We ran rev-vdW-DF2 on ZnPbGe4N2 (space group No. 187) and found that its N(E) within ~0.2 eV of EF is 0.389 states/eV per atom.